Computed values

2H-NbSe2 (P63/mmc) by r²SCAN+rVV10 → one-dimensional r.m.s. amplitude of vibration of niobium atoms at 298 K 0.082 Å, one-dimensional r.m.s. amplitude of vibration of selenium atoms at 298 K 0.089 Å
WAlB (Cmcm) by r2SCAN meta-GGA → one-dimensional r.m.s. amplitude of vibration of tungsten atoms at 298 K 0.045 Å, one-dimensional r.m.s. amplitude of vibration of aluminum atoms at 298 K 0.064 Å, one-dimensional r.m.s. amplitude of vibration of boron atoms at 298 K 0.063 Å